DFT results

crystal & system & functional & remark & shortest P-Si distance from the solute [angstrom] & shortest P-Ti distance from the solute [angstrom] & QTAIM charge of the P solute [e] & atomic volume of the P solute (Voronoi) [Å3] \\
\hline
phosphorus substituted on a Ti site at the CSL interface between C54-type TiSi$_{2}$(001) and bilayer graphene & most stable site, one solute atom per 0.59 nm², matched at 1:4 surface cells, rotated by 0.1°, graphene strained by -2.8% and -3.4%, with a the shortest axis and c the longest & r2SCAN+rVV10 & an idealized interface, with no sites tried inside the graphene & 2.37 & 2.50 & -1.12 & 17.2 \\